Computed values

| compound | symmetry | method | result |
|---|---|---|---|
| tetragonal Al5Ni4Nb | P4/mmm, #123 | PBEsol | elastic constant C33 216.0 GPa; elastic constant C44 125.7 GPa; Poisson's ratio (Hill average) 0.297; longitudinal speed of sound in a polycrystal 6.728 km/s; transverse speed of sound in a polycrystal 3.616 km/s; elastic Debye temperature 516.3 K |
| tetragonal V2TiSi2 | P4/mbm, #127 | PBEsol | elastic constant C33 295.7 GPa; elastic constant C44 133.3 GPa; Poisson's ratio (Hill average) 0.225; longitudinal speed of sound in a polycrystal 8.303 km/s; transverse speed of sound in a polycrystal 4.946 km/s; elastic Debye temperature 686.9 K |
| tetragonal GaRhNa | P4/nmm, #129 | HSE06 | elastic constant C33 35.98 GPa; elastic constant C44 5.25 GPa; Poisson's ratio (Hill average) 0.285 |
| Mg2STe | P3m1 | PBEsol | elastic constant C33 64.71 GPa; elastic constant C44 11.99 GPa; Poisson's ratio (Hill average) 0.358; longitudinal speed of sound in a polycrystal 4.443 km/s; transverse speed of sound in a polycrystal 2.091 km/s; elastic Debye temperature 232.2 K |
| trigonal GaIn3N2As2 | P3m1, #156 | PBEsol | elastic constant C33 153.9 GPa; elastic constant C44 29.99 GPa; Poisson's ratio (Hill average) 0.320; Vickers hardness (empirical estimate) 5.194 GPa; longitudinal speed of sound in a polycrystal 4.599 km/s; transverse speed of sound in a polycrystal 2.364 km/s |
| tetragonal CuPdHfSi2 | I-4m2, #119 | PBEsol | elastic constant C33 281.3 GPa; elastic constant C44 82.59 GPa; Poisson's ratio (Hill average) 0.323; longitudinal speed of sound in a polycrystal 5.384 km/s; transverse speed of sound in a polycrystal 2.751 km/s; elastic Debye temperature 375.4 K |
| BSeF | R3m | rev-vdW-DF2 | elastic constant C33 28.84 GPa; elastic constant C44 6.57 GPa; Poisson's ratio (Hill average) 0.208 |
| trigonal BaSrNI | P-3m1, #164 | vdW-DF-cx | elastic constant C33 94.97 GPa; elastic constant C44 27.53 GPa; Poisson's ratio (Hill average) 0.270; longitudinal speed of sound in a polycrystal 3.927 km/s; transverse speed of sound in a polycrystal 2.204 km/s; elastic Debye temperature 239.4 K |
| tetragonal Al4Ru5Ta | P4/mmm, #123 | HSE06 | elastic constant C33 416.4 GPa; elastic constant C44 117.4 GPa; Poisson's ratio (Hill average) 0.266; longitudinal speed of sound in a polycrystal 6.505 km/s; transverse speed of sound in a polycrystal 3.675 km/s; elastic Debye temperature 508.4 K |
| K2BaPtO4 | I-4m2 | PBEsol | elastic constant C33 74.84 GPa; elastic constant C44 13.78 GPa; Poisson's ratio (Hill average) 0.304; longitudinal speed of sound in a polycrystal 4.080 km/s; transverse speed of sound in a polycrystal 2.166 km/s; elastic Debye temperature 280.4 K |
| rhombohedral GaCa2IO6 | R3, #146 | PBEsol | elastic constant C33 56.60 GPa; elastic constant C44 29.88 GPa; Poisson's ratio (Hill average) 0.270; longitudinal speed of sound in a polycrystal 4.843 km/s; transverse speed of sound in a polycrystal 2.718 km/s; elastic Debye temperature 369.0 K |
| rhombohedral Zr3BN | R-3, #148 | PBEsol | elastic constant C33 279.2 GPa; elastic constant C44 76.63 GPa; Poisson's ratio (Hill average) 0.333; longitudinal speed of sound in a polycrystal 6.312 km/s; transverse speed of sound in a polycrystal 3.157 km/s; elastic Debye temperature 424.5 K |
| Mg3Hg3S4Se2 | P4mm | PBEsol | elastic constant C33 105.2 GPa; elastic constant C44 27.81 GPa; Poisson's ratio (Hill average) 0.311; longitudinal speed of sound in a polycrystal 4.190 km/s; transverse speed of sound in a polycrystal 2.195 km/s; elastic Debye temperature 269.4 K |
| tetragonal Ga3Ru4Zr | P4/mmm, #123 | HSE06 | elastic constant C33 374.4 GPa; elastic constant C44 98.94 GPa; Poisson's ratio (Hill average) 0.295; longitudinal speed of sound in a polycrystal 5.930 km/s; transverse speed of sound in a polycrystal 3.195 km/s; elastic Debye temperature 437.5 K |
| tetragonal Ga2Co3V | P4/mmm, #123 | HSEsol | elastic constant C33 360.9 GPa; elastic constant C44 129.1 GPa; Poisson's ratio (Hill average) 0.328; longitudinal speed of sound in a polycrystal 6.290 km/s; transverse speed of sound in a polycrystal 3.180 km/s; elastic Debye temperature 476.4 K |
| SrRuIrSe6 | P312 | PBEsol | elastic constant C33 69.99 GPa; elastic constant C44 31.84 GPa; Poisson's ratio (Hill average) 0.342; longitudinal speed of sound in a polycrystal 3.952 km/s; transverse speed of sound in a polycrystal 1.939 km/s; elastic Debye temperature 229.3 K |